Computed values

monoclinic BiAs2InSe2Te4 (Pm); LDA (remark: doubtful: it includes the strain energy of another functional's geometry); ΔE_f: -0.10 eV/atom
MnPt3Ni4 (P4/mmm), +0.5% biaxial strain in the (001) plane; PET-OMat-S (machine-learned potential) (remark: not the ground state); strain energy E_s: 0.425 meV atom⁻¹; mean in-plane stress (negative in compression): 1.067 GPa
tetragonal CoPt4Fe5 (P4/mmm); PET-OMat-S (machine-learned potential); elastic tensor component C44: 103.3 GPa; Hill-averaged Poisson ratio: 0.322; v_L (polycrystal): 4.679 km s⁻¹; aggregate shear-wave velocity V_S: 2.396 km s⁻¹; Debye temperature derived from elastic moduli: 335.6 K
tetragonal GeSe2 (I-42d), under biaxial strain of +2.4% in the (001) plane; TASK; computed smallest direct gap: 2.891 eV; vs expt.: unstrained GeSe2 (P21/c): band gap = 2.5 eV (crystalline)
cubic ordered Sc0.75In0.25N (Pm-3m), under biaxial strain of -1% in the (001) plane; PBEsol; strain energy E_s: 3.297 meV atom⁻¹; mean in-plane stress (negative in compression): -4.419 GPa
orthorhombic C4H6I2N2Zn (Cmcm); r2SCAN+D3(BJ); effective mass of electrons: 1.15 m_0
orthorhombic YIn2ScN4 (Pmm2); SOGGA; bulk modulus K: 133 GPa
monoclinic WCuPb2O6 (C2/m); WC (remark: doubtful: it includes the strain energy of another functional's geometry); ΔE_f: -1.49 eV/atom
cubic RhCaAs (P213); HSE06 (remark: doubtful: it includes the strain energy of another functional's geometry); ΔE_f: -1.01 eV/atom
monoclinic Cd4Mg2Se2S3Te (Cm); HSE06; shortest Se–X distance (X in the first shell): 2.582 Å; longest Se bond length in the first coordination shell: 2.674 Å
Sc2OsCu (P4/mmm); PBEsol; average DOS within approximately ±0.2 eV of the Fermi level: 0.591 states/eV per atom; Fermi-surface average of v_F: 4.488 10⁵ m/s; arithmetic mean of the Voigt and Reuss shear moduli: 58.15 GPa; VRH-averaged elastic modulus E: 151.1 GPa; elastic tensor component C11: 223.3 GPa; elastic tensor component C12: 87.27 GPa
tetragonal InNiLa2Mg (P4/mmm), +1.5% [110]/[001] shear strain; r2SCAN+SOC; average DOS within approximately ±0.2 eV of the Fermi level: 0.781 states/eV per atom; strain energy E_s: 0.450 meV atom⁻¹; shear stress τ: 0.338 GPa
tetragonal ZnPbSe2 (P4/mmm); LDA; average DOS within approximately ±0.2 eV of the Fermi level: 0.239 states/eV per atom; Fermi-surface average of v_F: 6.909 10⁵ m/s
orthorhombic Cu3PbS2Se2 (Fmm2); HSE06; average DOS within approximately ±0.2 eV of the Fermi level: 0.430 states/eV per atom
tetragonal AlCuTe2 (I-42d), -2.25% axial strain in the [001] direction; HSE06; computed smallest direct gap: 2.205 eV; directionally averaged hole effective mass (harmonic mean): 0.313 m_0; vs expt.: unstrained AlCuTe2 (I-42d): band gap = 2.06 eV
monoclinic PbCdMg3SeTe4 (Cm); PBEsol; calculated density: 4.743 g/cm³; average distance from each atom to its closest neighbor: 2.738 Å; unit cell dimension a: 23.66 Å; b-axis length: 4.623 Å; unit-cell parameter c: 6.530 Å; cell angle beta (conventional cell): 105.7 degrees
L12 AuPd3 (Pm-3m); PBEsol; ΔE_f: -0.05 eV/atom
rhombohedral Zn6MgS6Se (R3m), under biaxial strain of +2% in the (0001) plane; r2SCAN; computed band gap: 2.17 eV
SrAg2IrF8 (P2/m); LDA; average DOS within approximately ±0.4 eV of the Fermi level: 0.542 states/eV per atom
BaCaIn2Bi4 (Imma); PET-OMAD-S (machine-learned potential); arithmetic mean of the Voigt and Reuss shear moduli: 9.00 GPa; VRH-averaged elastic modulus E: 24.94 GPa; Hill-averaged Poisson ratio: 0.385; v_L (polycrystal): 2.389 km s⁻¹; aggregate shear-wave velocity V_S: 1.033 km s⁻¹; Debye temperature derived from elastic moduli: 111.1 K
rhombohedral Zr3HfY4O14 (R-3m), at the lattice parameters of Y4HfTi3O14; LAK; computed smallest direct gap: 3.413 eV
tetragonal ZnCu2GeS4 (P-42m); PET-OMAD-S (machine-learned potential); lowest zone-center optical phonon frequency (negative if imaginary): 73.22 cm^-1
monoclinic Nb2MoSi3Ge3 (C2); r2SCAN; ΔE_f: -0.34 eV/atom
cubic MoO2 (Pa-3); HSE06; magnetic moment: 0.67 Bohr magnetons per atom
tetragonal GaAl2P2As (I4mm); r2SCAN; ΔE_f: -0.22 eV/atom
Ba2BiTaO6 (R-3), at 12 GPa; PBEsol; static relative permittivity: 42.7
trigonal Al2CrMo3C2 (P3m1), +2.25% [1-100]/[11-20] shear strain; r2SCAN; reflectance at 589 nm: 41.14 %; n at 589 nm: 2.917; k (589 nm): 2.116; n at 193 nm: 2.091; k (193 nm): 2.837
orthorhombic InAl4P2Sb3 (Imm2), +1.5% axial strain in the [001] direction; WC (remark: doubtful); effective mass of electrons: 0.14 m_0
tetragonal Ni6IrFe (P4/mmm); PBEsol (remark: doubtful); MAE (positive for easy axis): 0.248 meV atom⁻¹; magnetocrystalline anisotropy constant K (K > 0 for an easy axis): 3.596 MJ/m³
orthorhombic Zn3Cu2Ni3 (Immm); SOGGA (remark: doubtful: it includes the strain energy of another functional's geometry); ΔE_f: -0.17 eV/atom
AgRhGeS4 (Imma); MACE-MPA-0 (machine-learned potential); volume per atom: 19.3 Å³/atom
rhombohedral AgNCO (R3m); HSE06; computed band gap: 3.18 eV